Crystal & Space group & Theory & Result \\
\hline
hexagonal LuCo$_{6}$Ge$_{6}$ & No. 191 & DFT (r2SCAN) & real permittivity ε′ at 633 nm 6.5; Im(ε) at 633 nm 15 \\
tetragonal EuCo$_{2}$As$_{2}$ & No. 139 & DFT (r2SCAN) & main component V$_{zz}$ of the EFG tensor at Eu -4.26 ×10²¹ V/m²; EFG asymmetry parameter η at the Eu site 0.00; abs(C$_{Q}$) for Eu 93.1 MHz; frequency of the uppermost Eu NQR line 27.9 MHz; main component V$_{zz}$ of the EFG tensor at Co -2.59 ×10²¹ V/m²; EFG asymmetry parameter η at the Co site 0.00 \\
tetragonal BaAg$_{2}$In$_{6}$ & No. 123 & DFT (r2SCAN) & reflectivity at 450 nm 77 %; reflectivity at 550 nm 75 %; reflectivity at 633 nm 75 %; reflectivity at 650 nm 75 % \\
orthorhombic La$_{3}$RhAu & No. 63 & DFT (r2SCAN) & La 5d partial density of states at the Fermi level per eV per La atom 0.97; La 4f partial density of states at the Fermi level per eV per La atom 0.11; Rh 4d partial density of states at the Fermi level per eV per Rh atom 0.16; Au 5d partial density of states at the Fermi level per eV per Au atom 0.058 \\
cubic La$_{6}$MgTe$_{8}$ & No. 225 & r2SCAN+rVV10 & n(La 5d) per atom summed over filled states 2.1; n(La 4f) per atom summed over filled states 0.2; La 4f-band center vs. E$_{F}$ (occupied states) -2.36 eV; n(Te 5s) per atom summed over filled states 1.6; Te 5s-band center vs. E$_{F}$ (occupied states) -11.87 eV; n(Te 5p) per atom summed over filled states 4.5 \\
Na$_{4}$Ga$_{3}$Ge$_{3}$O$_{12}$Cl sodalite & - & DFT (r2SCAN) & distance to the convex hull 0.0 meV/atom; cohesive energy 4.61 eV per atom; crystallographic density D$_{x}$ 3.27 g/cm^3 \\
tetragonal LaCu$_{2}$Ga$_{2}$ & No. 139 & DFT (r2SCAN) & n(Ga 4s) per atom summed over filled states 1.2; Ga 4s-band center vs. E$_{F}$ (occupied states) -6.24 eV; n(Ga 4p) per atom summed over filled states 2.3; Ga 4p-band center vs. E$_{F}$ (occupied states) -2.80 eV \\
orthorhombic K$_{2}$AgPbBr$_{5}$ & No. 36 & r2SCAN+rVV10 & n(K 3p) per atom summed over filled states 6.0; occupied K 3p band centre relative to the VBM -12.74 eV; n(Ag 4d) per atom summed over filled states 9.9; occupied Ag 4d band centre relative to the VBM -2.14 eV; n(Pb 6s) per atom summed over filled states 2.0; occupied Pb 6s band centre relative to the VBM -6.91 eV \\